DFT results

Crystal; Symmetry; System; Theory; Surface energy [J/m2]
(100)-oriented Hf₂Zr₂AuCu surface; C2/m; 22.5 Å film; PET-MAD-S 1.6 (machine-learned potential); 2.5